## polar o-HfO2 with 6.25% of the cations replaced by Ce, -2% biaxially strained (001) film, disorder represented by a single Hf30Ce2O64 SQS, concerted polarization flip along the tetragonal pathway
DFT (PBEsol) results
remark: not checked against measurements
ΔE_sw (switching barrier): 66.5 meV per formula unit
E_reversed − E_initial (dopants fixed in place): 2.9 meV per formula unit
spontaneous polarization P_s (half the switched charge along c): 57.4 μC cm⁻²

## Al0.75Sc0.25N (wurtzite), Ga content 8.33% of cation sites, (0001) film, biaxial strain ε = -2%, one Al32Sc12Ga4N48 quasirandom cell, lowest-lying unconstrained +P to −P path found, 48 f.u.
DFT (LDA) results
remark: not checked against measurements
ΔE_sw (switching barrier): 89.6 meV per formula unit

## polar o-HfO2 with 12.5% of the cations replaced by Ce, zero pressure, single Hf28Ce4O64 SQS realization, uniform (no nucleation or domain walls) switching via Pbcm with through-plane O displacement past the cations
r2SCAN+rVV10 results
remark: not checked against measurements
ΔE_sw (switching barrier): 161.8 meV per formula unit
E_reversed − E_initial (dopants fixed in place): -0.3 meV per formula unit
spontaneous polarization P_s (half the switched charge along c): 71.2 μC cm⁻²

## wurtzite Al0.67Sc0.33N with Ga on 8.33% of the cation sites, (0001) film at +1% biaxial strain, one quasi-random Al28Sc16Ga4N48 cell, lowest unconstrained path found for polarization reversal in 48 formula units
DFT (PBEsol) results
remark: not checked against measurements
ΔE_sw (switching barrier): 56.3 meV per formula unit

## polar orthorhombic (Pca21) HfO2 with Ca on 3.12% of the cation sites and compensating vacancies on 1.56% of the O sites, (111) film, +1% biaxial strain, Hf31CaO63 SQS cell, homogeneous polarization switching via Pbcm with O crossing the cation planes
DFT (PBEsol) results
remark: not checked against measurements
ΔE_sw (switching barrier): 167.1 meV per formula unit
E_reversed − E_initial (dopants fixed in place): -0.6 meV per formula unit
spontaneous polarization P_s (half the switched charge along c): 67.5 μC cm⁻²

## wurtzite-structure AlN with an overall cation-site Sc fraction of 41.7% and the dopants filling adjacent cation layers along c in turn, unstressed, Al28Sc20N48 simulation cell, polarization switching of 48 f.u. along the lowest unconstrained path identified
DFT (LDA) results
remark: not checked against measurements; its saddle is one of uniform reversal
ΔE_sw (switching barrier): 27.1 meV per formula unit

## polar orthorhombic (Pca2_1) Hf0.5Zr0.5O2, La on 6.25% of cation sites, Al on 6.25% of cation sites, compensating O vacancies on 3.12% of O sites, zero stress, single Hf14Zr14La2Al2O62 SQS cell, homogeneous polarization switching with polar and spacer layers interchanged
r2SCAN+rVV10 results
remark: not checked against measurements; the polar phase is strongly distorted; includes an atom's hop to another site
ΔE_sw (switching barrier): 14.5 meV per formula unit
E_reversed − E_initial (dopants fixed in place): 2.0 meV per formula unit
spontaneous polarization P_s (half the switched charge along c): 40.8 μC cm⁻²

## Ca and Zr co-doped wurtzite AlN (12.5% and 12.5% of cation sites, respectively), stress-free, one Al36Ca6Zr6N48 SQS, most favourable unconstrained ferroelectric reversal path identified in a cell of 48 f.u.
DFT (PBEsol) results
remark: not checked against measurements
ΔE_sw (switching barrier): 52.3 meV per formula unit

## GaN (wurtzite), Y content 33.3% of cation sites, uniform switching path through layered-hexagonal, (0001) film, ε_biax = -1%, one quasirandom Ga32Y16N48 cell
r2SCAN+rVV10 results
remark: not checked against measurements
ΔE_sw (switching barrier): 368.0 meV per formula unit
E_reversed − E_initial (dopants fixed in place): 0.7 meV per formula unit

## polar orthorhombic (Pca21) Hf0.5Zr0.5O2 with Y on 6.25% of the cation sites and compensating vacancies on 1.56% of the O sites, -1% biaxially strained (001) film, disorder represented by a single Hf15Zr15Y2O63 SQS, concerted polarization flip along the tetragonal pathway
DFT (PBEsol) results
remark: not checked against measurements
ΔE_sw (switching barrier): 42.3 meV per formula unit
E_reversed − E_initial (dopants fixed in place): 15.8 meV per formula unit
spontaneous polarization P_s (half the switched charge along c): 51.9 μC cm⁻²

## polar orthorhombic (Pca21) HfO2 with Mn on 3.12% of the cation sites and compensating vacancies on 1.56% of the O sites, stress-free, one quasi-random Hf31MnO63 cell, uniform polarization reversal with oxygen crossing the cation planes, through Pbcm
DFT (PBEsol) results
remark: not checked against measurements
ΔE_sw (switching barrier): 161.4 meV per formula unit
E_reversed − E_initial (dopants fixed in place): 0.0 meV per formula unit
spontaneous polarization P_s (half the switched charge along c): 66.5 μC cm⁻²

## polar orthorhombic HfO2 (space group Pca2₁), stress-free, uniform polarization reversal with the polar and spacer layers swapping roles
HSE06 on r2SCAN+rVV10 geometries results
remark: not checked against measurements; may be too low, as this method's own top may lie elsewhere; another path to the same state is lower
ΔE_sw (switching barrier): 49.1 meV per formula unit

## ZnO (wurtzite), Mg content 16.7% of cation sites, uniform switching path through layered-hexagonal, (0001) film, ε_biax = +3%, one quasirandom Zn40Mg8O48 cell
HSE06 on r2SCAN+rVV10 geometries results
remark: not checked against measurements
ΔE_sw (switching barrier): 121.7 meV per formula unit

## polar o-Hf0.5Zr0.5O2 with 6.25% of the cations replaced by Ti, -3% biaxially strained (111) film, disorder represented by a single Hf15Zr15Ti2O64 SQS, concerted polarization flip along the tetragonal pathway
DFT (r2SCAN) results
remark: not checked against measurements
ΔE_sw (switching barrier): 25.0 meV per formula unit
E_reversed − E_initial (dopants fixed in place): -3.1 meV per formula unit
spontaneous polarization P_s (half the switched charge along c): 57.1 μC cm⁻²

## polar orthorhombic (Pca21) ZrO2 with Al on 6.25% of the cation sites and compensating vacancies on 1.56% of the O sites, ε = 0% (biaxial), (001) film, Zr30Al2O63 SQS supercell, uniform P reversal, spacer and polar layers trading places
HSE06 on r2SCAN+rVV10 geometries results
remark: not checked against measurements
ΔE_sw (switching barrier): 21.0 meV per formula unit

## columnar-ordered Sc-substituted wurtzite GaN (Sc on 50% of cation sites, filled columns parallel to the c axis), unstressed, Ga24Sc24N48 simulation cell, polarization switching of 48 f.u. along the lowest unconstrained path identified
DFT (PBEsol) results
remark: not checked against measurements
ΔE_sw (switching barrier): 57.3 meV per formula unit

## polar o-ZrO2 with 6.25% of the cations replaced by Ge, (111) film, 0% biaxial strain, Zr30Ge2O64 SQS cell, homogeneous polarization switching via Pbcm with O crossing the cation planes
r2SCAN+rVV10 results
remark: not checked against measurements
ΔE_sw (switching barrier): 150.6 meV per formula unit
E_reversed − E_initial (dopants fixed in place): 0.2 meV per formula unit
spontaneous polarization P_s (half the switched charge along c): 77.0 μC cm⁻²
out-of-plane spontaneous polarisation: 45.0 μC cm⁻²

## Ca and Zr co-doped wurtzite AlN (8.33% and 8.33% of cation sites, respectively), stress-free, one Al40Ca4Zr4N48 SQS, most favourable unconstrained ferroelectric reversal path identified in a cell of 48 f.u.
r2SCAN+rVV10 results
remark: not checked against measurements
ΔE_sw (switching barrier): 71.4 meV per formula unit

## polar orthorhombic (Pca21) HfO2 with La on 3.12% of the cation sites and Nb on 3.12% of the cation sites, stress-free, one quasi-random Hf30LaNbO64 cell, uniform polarization reversal with oxygen crossing the cation planes, through Pbcm
DFT (LDA) results
remark: not checked against measurements
ΔE_sw (switching barrier): 154.7 meV per formula unit
E_reversed − E_initial (dopants fixed in place): 0.3 meV per formula unit
spontaneous polarization P_s (half the switched charge along c): 67.4 μC cm⁻²

## Al0.75Sc0.25N (wurtzite), Y content 12.5% of cation sites, zero external stress, single Al30Sc12Y6N48 SQS cell, concerted ferroelectric switching via layered hexagonal geometry
DFT (LDA) results
remark: not checked against measurements
ΔE_sw (switching barrier): 75.7 meV per formula unit
E_reversed − E_initial (dopants fixed in place): 8.9 meV per formula unit

## wurtzite AlN with Mg on 8.33% of the cation sites and O on 8.33% of the anion sites, stress-free, one quasi-random Al44Mg4N44O4 cell, uniform polarization reversal through the layered hexagonal structure
HSE06 on r2SCAN+rVV10 geometries results
remark: not checked against measurements
ΔE_sw (switching barrier): 184.6 meV per formula unit

## AlN (wurtzite), B content 25% of cation sites, stress-free, one Al36B12N48 SQS, most favourable unconstrained ferroelectric reversal path identified in a cell of 48 f.u.
r2SCAN+rVV10 results
remark: not checked against measurements
ΔE_sw (switching barrier): 64.2 meV per formula unit

## AlN (wurtzite), Sc content 8.33% of cation sites, uniform switching path through layered-hexagonal, (0001) film, ε_biax = -2%, one quasirandom Al44Sc4N48 cell
HSE06 on r2SCAN+rVV10 geometries results
remark: not checked against measurements
ΔE_sw (switching barrier): 542.9 meV per formula unit

## polar orthorhombic ZrO2 (space group Pca2₁), (111)-oriented film under -3% epitaxial (biaxial) strain, coherent switching by the shift-across (SA) path through Pbcm
DFT (LDA) results
remark: not checked against measurements
ΔE_sw (switching barrier): 100.8 meV per formula unit
spontaneous polarization P_s (half the switched charge along c): 63.2 μC cm⁻²